Simulation summary

Crystal & Case & Theory & Remark & Result \\
\hline
corundum (alumina) & Au-on-Al substitution, charge 0, spin 1, about C3 symmetry, nucleus: O with 4 Al at 1.83 to 2.00 Å, 4.21 Å from the atom with the most spin, mean of 3 alike & PBEsol on HSE06 geometries & - & isotropic hyperfine interaction with the oxygen-17 nucleus -3.03 MHz; anisotropic part b of the ¹⁷O hyperfine interaction (A∥ = a$_{iso}$ + 2b) -1.06 MHz; nuclear quadrupole coupling constant of ¹⁷O 2.01 MHz; Voronoi spin population of the atom 0.012 electrons \\
vapor-phase ligand metathesis of NbBr$_{5}$ with SiH$_{2}$I$_{2}$ giving NbBr$_{4}$I and SiH$_{2}$BrI & - & transition-state theory with Eckart tunneling on ωB97M-V//ωB97X-D3(BJ) & not checked against measurements & log10 of the high-pressure-limit rate constant (cm³ molecule⁻¹ s⁻¹) at 100 °C -25.4; log10 of the high-pressure-limit rate constant (cm³ molecule⁻¹ s⁻¹) at 200 °C -23.4; log10 of the high-pressure-limit rate constant (cm³ molecule⁻¹ s⁻¹) at 300 °C -22.1; log10 of the high-pressure-limit rate constant (cm³ molecule⁻¹ s⁻¹) at 400 °C -21.1 \\